DFT results

Formula  Space group  System  Method  Remark  Result
amorphous In-Ga-Zn oxide (In:Ga:Zn = 1:1:4)  -  Ga atom (neighbours O at 1.82, 1.86 and 1.90 Å; nearest metal In at 3.02 Å; 1.74 Å from the defect) with the most spin in its sphere at an O vacancy (charge +1; the missing O was bonded to 1 In, 1 Ga and 1 Zn; nearest metals Ga at 1.7 Å, In at 2.1 Å, Zn at 2.4 Å, In at 3.5 Å and In at 3.5 Å)  DFT-r2SCAN  a learned potential made the glass; it may ionize in a larger cell; this form is never the stable one in HSE06  local s spin magnetization inside the PAW sphere 0.086 electrons; α minus β p-electron population in the atom's PAW sphere 0.080 electrons; l = 2 spin population in the atom's PAW augmentation sphere 0.013 electrons
pristine Ru(0001)  -  ordered monolayer of the phosphonic acid C2H7O3P (R-PO(OH)2 → RPO3H* + ½ H2, R = ethyl), molecules packed at 3.17 per nm², 1 to a cell  BEEF-vdW on rev-vdW-DF2 geometries  not checked against measurements  average reaction energy per adsorbate (uncoated surface and gas as reference, negative = favourable) -1.56 eV; work function of the bare surface 5.23 eV
OSG (SiCOH) with one methyl group per three Si atoms (modeled as Si30C10O55H30)  -  reaction Si-CH3 + H2O → Si-OH + CH4 of one molecule with one Si-CH3 bond, at one 1.83 Å bond picked as typical, with the attacked Si bonded to O at 1.61, O at 1.63, O at 1.65 and C at 1.83 Å, and the leaving C to 3 H and 1 Si at angles of 110°, 111° and 112° to the bond, at the transition state  r²SCAN+rVV10  the glass is a bond-switching model  atoms-in-molecules (AIM) charge on the Si undergoing attack 3.20 e; AIM charge on the departing carbon atom -0.68 e; partial charge (Bader) on the molecule's O -1.34 e; Bader effective charge of the H atom that undergoes transfer 0.43 e
an O vacancy with added 2 H near the interface of amorphous HfO2 on amorphous InGaZnO4  -  2.4 Å into the amorphous InGaZnO4 from interface 1  DFT-r2SCAN  one site in one model; includes a wider rearrangement of the stack; a lower structure may be missing; the passivant doesn't stay bonded at the defect; not checked against measurements  ΔE_pass relative to H2 molecules, E_F at mid-gap of a-InGaZnO4 (negative = exothermic) -3.20 eV
gaseous RhH2Cl  -  name: chlorodihydridorhodium  ωB97M-V//ωB97X-D3(BJ)  not checked against measurements; a species has a lower, rearranged form; a ground state's spin is unsure  adiabatic ionization potential with rearrangement of the cation 9.19 eV
Si0.5Ge0.5(100)-(2×1) with its dimer atoms each bearing one Cl  -  etch step (*Ge)(*GeCl)(*Si)SiCl + HCl(g) → (*Ge)(*Si)SiCl2 + *GeHCl (HCl breaking the Si-Ge dimer bond), 1.22 nm² surface cell  rev-vdW-DF2//r²SCAN+rVV10  r2SCAN+rVV10 missed its lab check on barriers; one random arrangement of the alloy  forward activation barrier starting from the adsorbed reactant 1.57 eV; transition state energy with respect to the separated reactants 1.42 eV; backward reaction barrier 1.47 eV; highest overall barrier between any state and a later state on the energy profile 1.57 eV
N DB with two Si back bonds near the Si3N4/(001) Si interface  -  4.4 Å into the a-Si3N4 from interface 1  TASK  one site in one model; shallow levels aren't counted  equilibrium charge state for any Fermi level position in the Si gap -1 e
Lu3Ir3Ga8  Immm, no. 71  relaxed using the r2SCAN functional, a the shortest axis and c the longest  DFT-HSE06  -  ballistic-limit conductance per cross-sectional area, current crossing the (111) plane 0.392 ×10¹⁵ S/m²